Simulation summary

crystal, symmetry, theory, result
Pt3GeS4, "Pmm2, No. 25", r²SCAN, D_calc 8.528 g/cc; avg. NN distance rNN 2.267 Å; lattice parameter a 3.731 Å; length of lattice vector b 7.064 Å; lattice parameter c 5.807 Å; avg. NN distance at the Pt site (4 neighbors) 2.370 Å
CeBiO2Te, P21/m, GGA-PBEsol, D_calc 7.700 g/cc; avg. NN distance rNN 2.454 Å; lattice parameter a 7.076 Å; length of lattice vector b 4.072 Å; lattice parameter c 7.975 Å; conventional unit cell angle β 107.3 degrees